Q: What does MACE-MPA-0 (machine-learned potential) give for MgMnZn2N [P4/mmm] (remark: not the ground state)?
A: The c44 is 29.75 GPa, the isotropic Poisson ratio (VRH) is 0.323, the longitudinal wave speed cL in a polycrystal is 4.901 km s⁻¹, the polycrystalline transverse sound velocity is 2.507 km s⁻¹ and the elastic-constant Debye temperature TD is 347.4 K.

Q: What does PBEsol give for VCu7 [Fm-3m]?
A: The net magnetization is 0.35 μB per atom.